We ran r2SCAN+U+rVV10 on Li4Ni3Sn(PO4)4 (space group Pm) and found that its density is 3.94 g/cc and its decomposition energy (negative if stable) is 60 meV per atom. We ran r2SCAN+U on Cr₂NbO₆ (space group #136) and found that its density is 5.21 g/cc, its decomposition energy (negative if stable) is 23 meV per atom and its DOS at EF is 0.21 per eV per atom.